Calculated properties

Formula & Symmetry & Method & Spontaneous electric polarisation (P_s) [μC/cm²] \\
\hline
Cs2Zr(BO3)2 & R-3m & r2SCAN, at 0 K, by one route & 0 \\